rhombohedral Ba1 Hf1 O6 P2 (R3̄) by MACE-MPA-0+D3(BJ) (machine-learned potential) (remark: doubtful: it relaxed to a cell whose proportions differ from the given one's by over 8%) => elastic stiffness constant C44 37.27 GPa, Voigt-Reuss-Hill Poisson ratio ν_VRH 0.292, longitudinal sound speed in the polycrystalline material 4.866 km/s, aggregate shear-wave velocity V_S 2.639 km/s, elastic-constant Debye temperature T_D 356.0 K